{"compound": "Hg3Te2Br2", "space_group": "I2_13, cubic", "method": "r2SCAN+D3", "magnetic moment [μ_B/atom]": 0.0}